Computed values

At the DFT-r2SCAN level, TiZn in P4/mmm, no. 123 shows an enthalpy of formation of -0.3 eV per atom.